With DFT (PBE), we obtain for KLiCu2Te2 [P-3m1] a density ρ of 4.973 g/cm^3, a mean nearest-neighbour distance of 2.818 Å, a lattice constant a of 4.421 Å, a c-axis lattice parameter of 8.448 Å and an avg. NN distance at the K site (6 neighbors) of 3.532 Å.
Calculations on Nb₂PtNiSi₂ [P2₁/m] with DFT (PBEsol) yield a density ρ of 9.743 g/cm^3, a mean nearest-neighbour distance of 2.411 Å, a lattice constant a of 6.301 Å, a lattice parameter b of 3.737 Å, a c-axis lattice parameter of 7.179 Å and a cell angle beta (conventional cell) of 91.71 °.
With DFT (PBEsol), we obtain for CrFeN2 [P-4m2] a density ρ of 5.921 g/cm^3, a mean nearest-neighbour distance of 1.836 Å, a lattice constant a of 3.024 Å, a c-axis lattice parameter of 4.166 Å and an avg. NN distance at the Cr site (4 neighbors) of 1.837 Å.
Calculations on rock-salt strontium sulfide [Fm3̄m] with DFT (PBE) yield a density ρ of 3.569 g/cm^3, a mean nearest-neighbour distance of 3.031 Å, a lattice constant a of 6.062 Å and an avg. NN distance at the Sr site (6 neighbors) of 3.031 Å. Measurements on it find a density of 3.7 g/cm³ (cubic, 288 K) and a = 6.02 Å (298 K).